Computed values

KNaTe [Pnma, orthorhombic], (001)-oriented surface, 18.8-Å-thick slab by BLYP → ionization energy 2.98 eV
BaSi [Cmcm], (001) surface, 16.4 Å film by rSCAN → work function 2.46 eV
CdZnSnO4 [Pmc21] by rSCAN → calculated widest gap near the Fermi level 1.004 eV, calculated gap between filled and empty levels 1.004 eV
WMo6 [C2/m, monoclinic], (100)-oriented surface, 9.0-Å-thick slab by WC → work function 4.07 eV